Calculations on Cu₂Al₂S₂TeSe [No. 6] with r²SCAN yield an E_f of -0.70 eV atom⁻¹. With PBEsol, we obtain for CdHg3BeSTe4 [Pm] an E_f of -0.18 eV atom⁻¹. Calculations on ZrSn3Se6Te2 [P1] with r2SCAN+D3(BJ) (remark: doubtful: it includes the strain energy of another functional's geometry) yield an E_f of -0.56 eV atom⁻¹. With N12, we obtain for Mn₄NiPd₅Cu₂ [No. 139] (remark: doubtful: it includes the strain energy of another functional's geometry) an E_f of -0.07 eV atom⁻¹. Calculations on Mg₂Pd₃AuZn₁₀ [No. 8] with BEEF-vdW (remark: doubtful: it includes the strain energy of another functional's geometry) yield an E_f of -0.26 eV atom⁻¹. With PET-OMat-S (machine-learned potential), we obtain for VSn₂TaTe₇Se [No. 6] (remark: doubtful: it includes the strain energy of another functional's geometry) an E_f of -0.23 eV atom⁻¹. With PET-OMat-S (machine-learned potential), we obtain for Pd3PtS8 [C2/m] an E_f of -0.20 eV atom⁻¹. With r²SCAN, we obtain for ScZrZn₂ [No. 225] an E_f of -0.34 eV atom⁻¹.